DFT results

crystal; space group; functional; result
MoRe3; P63/mmc; r2SCAN; "mass density 18.17 g/cm³; cohesive energy per atom 6.92 eV atom⁻¹; electronic density of states at the Fermi level N(EF) 1.065 per eV per atom"
HoCuO3; P63cm; r2SCAN+U; "mass density 7.62 g/cm³; E_hull (compound itself excluded from the hull) 99 meV per atom; electronic density of states at the Fermi level N(EF) 0.09 per eV per atom"